DFT results

PBEsol on HSE06 geometries predicts that Zn on In's site in bixbyite In2O3 (Ia-3) (charge +1, spin 1, on the In site with 6 O at a mean 2.19 Å, about C2 symmetry, nucleus: In with 6 O at 2.11 to 2.25 Å, 4.36 Å from the atom with the most spin, mean of 2 alike) (remark: a lower, rearranged state exists; the isotropic part lacks core polarization) has an isotropic part of the ¹¹⁵In hyperfine interaction of -17.5 MHz and an anisotropic ¹¹⁵In hyperfine interaction constant b (A∥ = a + 2b) of 0.54 MHz.
hybrid DFT (HSE06) predicts that Al on Ga's site next to interstitial O in InGaZnO4 (P2/m) (Ga and Zn ordered in rows, charge +1, spin 1/2, about Cs symmetry, nucleus: In with 6 O at 2.16 to 2.24 Å, 4.62 Å from the atom with the most spin) (remark: the isotropic part lacks core polarization) has an isotropic part of the ¹¹⁵In hyperfine interaction of -10.6 MHz and an anisotropic ¹¹⁵In hyperfine interaction constant b (A∥ = a + 2b) of 0.20 MHz.